Computed values

With DFT (r2SCAN), we obtain for Ni at a Si site of the [001] Σ5 (210) symmetric tilt grain boundary in C1 (CaF2-type) NiSi₂ (substituting on the most compressed Si site, one antisite atom per 1.30 nm²) (remark: not checked against measurements) an E_seg vs. substitutional solute in bulk NiSi₂ (E_seg < 0: segregation favored) of 0.71 eV.